With hybrid DFT (HSE06), we obtain for wurtzite GaSb (P63mc) (remark: doubtful: it includes the strain energy of another functional's geometry) an energy relative to zinc blende of 11.05 meV per atom.
Calculations on wurtzite SiGe (P63mc) with DFT-LDA (remark: doubtful: it includes the strain energy of another functional's geometry) yield an energy relative to zinc blende of 11.61 meV per atom.